1. gaseous triethoxoantimony (Sb(OEt)3), Sb atom (bonded to 3 O), molecule in isolation: r²SCAN+rVV10 shortest Sb–O bond length 1.94 Å, longest Sb–O bond length 1.97 Å